DFT results

compound, method, remark, result
F-43m HoNiSb(100)/Cmcm InBr(010) interface, r²SCAN+rVV10, -, work of separation per unit area 1.10 J/m^2; shortest film–substrate distance 2.56 Å; interface dipole -0.41 eV
P-4m2 Si₃Ge(210) [diamond structure (310)]/I-42d AgGaSe₂(110) interface, r²SCAN+rVV10, -, work of separation per unit area 1.35 J/m^2; shortest film–substrate distance 2.32 Å; interface dipole 0.01 eV
I-42d AgGaSe2(103) on I-42d CuAlTe2(103), r²SCAN+rVV10, -, work of separation per unit interface area 1.32 J/m^2; shortest cross-interface distance d_min 2.39 Å; interface dipole -0.18 eV
R-3c Zr₃O(10-11)/Pnma PtSi(011) interface, r²SCAN+rVV10, -, work of separation per unit area 3.53 J/m^2; shortest film–substrate distance 2.61 Å; CPD -1.77 eV
Pm-3m HoMg(110)/P6₃/mmc NiSb(10-10) interface, r²SCAN+rVV10, -, work of separation per unit area 2.70 J/m^2; shortest film–substrate distance 2.82 Å; CPD -0.94 eV
P2₁2₁2₁ Ag₂SiO₃(010)/P6₃/mmc BN(0001) interface, r²SCAN+rVV10, -, work of separation per unit area 0.30 J/m^2; shortest film–substrate distance 1.63 Å; interface dipole -0.39 eV
Pm-3m NiAl(110)/Fm-3m Al(110) interface, r²SCAN+rVV10, -, work of separation per unit area 2.90 J/m^2; shortest film–substrate distance 2.43 Å; CPD 0.73 eV
Im-3m W(110)/Pnma GdAlO₃(100) interface, r²SCAN+rVV10, this method failed a lab check: work of separation, work of separation per unit area 1.88 J/m^2